Calculations on a complex of hydrogen in an interstitial position and a substitutional yttrium impurity at the aluminum site in alpha-Al$_2$O$_3$ (charge state +1) with r2SCAN (remark: such values missed their lab check) yield an initial-state O 1s core-level binding energy shift relative to the pristine crystal for an atom 4.3 Å from the defect center of 0.48 eV.

With LAK on r²SCAN geometries, we obtain for an O atom (bonded to 1 In and 2 Ga; 2.60 Å from the defect) at interstitial H (charge -1; as H on metal; nearest metals In at 1.7 Å, In at 3.0 Å, Ga at 3.1 Å, Ga at 3.3 Å and Ga at 3.6 Å) in amorphous InGaZnO_x (In/Ga/Zn molar ratio 2/3/1) (remark: such values missed their lab check; a learned potential made the glass; usually not the lowest form at this charge) a ¹⁷O QCC (C_Q) of 5.22 MHz.